Simulation summary

- atomic N adsorbed on Ru(0001) precovered with 1.3 dmbd per nm², 1.59 nm² cell, dmbd: 2,3-dimethylbutadiene: RPBE//rev-vdW-DF2 (remark: the same calculation in rev-vdW-DF2 missed its lab check on clean surfaces; the clean surface's cell may differ in width) adsorption energy penalty vs. the clean surface (positive = weaker binding) -0.05 eV
- H₂ on the (321) surface of molybdenum precovered with 2.7 CH₂CHCH₂ species per nm², slab area 1.11 × 10⁻¹⁴ cm² per cell: r2SCAN+rVV10//rev-vdW-DF2 (remark: the same calculation in rev-vdW-DF2 missed its lab check on clean surfaces; it may split as it lands) adsorption energy penalty vs. the clean surface (positive = weaker binding) 0.28 eV